Mg$_2$Cu$_3$O$_5$ (R3m) | SevenNet-0 (machine-learned potential) (remark: without LO-TO splitting) | highest optical phonon frequency at Γ 505 cm^-1
CsRu2O6 (Fd-3m) | MACE-MPA-0 (machine-learned potential) (remark: without LO-TO splitting) | highest optical phonon frequency at Γ 595 cm^-1
WAl$_3$ (I4/mmm) | PET-MAD-S 1.6 (machine-learned potential) (remark: without LO-TO splitting) | highest optical phonon frequency at Γ 390 cm^-1
NaAgO (F$\bar{4}$3m) | PBEsol (remark: doubtful; without LO-TO splitting) | highest optical phonon frequency at Γ 295 cm^-1